## orthorhombic CuAsS2 (Pnma)
HSE06+D3 results
E_f: -0.22 eV/atom